{"compound": "GaAlSiO5", "space_group": "Pnma, orthorhombic", "method": "DFT-r2SCAN", "computed electronic band gap [eV]": 4.95}
{"compound": "LiBa3LaSi2N6", "space_group": "Cc, monoclinic", "method": "r2SCANh", "computed electronic band gap [eV]": 2.45}
{"compound": "MgNiAs", "space_group": "F-43m", "method": "r2SCAN+rVV10", "computed electronic band gap [eV]": 0.00}
{"compound": "magnesium hafnate", "space_group": "R3c, rhombohedral", "method": "DFT-HSE06", "computed electronic band gap [eV]": 6.93}
{"compound": "carborundum", "space_group": "Cmc21, orthorhombic", "method": "GW (G0W0 from r2SCAN)", "computed electronic band gap [eV]": 3.55, "experiment": "SiC (α, P63mc): band gap = 3.02 eV (indirect)"}
{"compound": "Mg7O6(OH)F", "space_group": "P-3m1", "method": "DFT-HSE06", "computed electronic band gap [eV]": 6.45}
{"compound": "double perovskite strontium aluminum tantalate", "space_group": "Fm-3m, cubic", "method": "DFT-HSE06", "computed electronic band gap [eV]": 5.23}
{"compound": "NiZrTe2", "space_group": "P3m1, trigonal", "method": "DFT-r2SCAN", "computed electronic band gap [eV]": 0.27}
{"compound": "BaLa2Se4", "space_group": "I-42d, tetragonal", "method": "DFT-HSE06", "computed electronic band gap [eV]": 2.57}
{"compound": "LiCuAl2Te4", "space_group": "I-4, tetragonal", "method": "r2SCAN+rVV10", "computed electronic band gap [eV]": 2.07}
{"compound": "CuMo3Te6", "space_group": "P3m1, trigonal", "method": "r2SCAN+rVV10", "computed electronic band gap [eV]": 0.00}
{"compound": "Zr3TeO8", "space_group": "P1, triclinic", "method": "G0W0 with spin-orbit coupling", "computed electronic band gap [eV]": 4.34}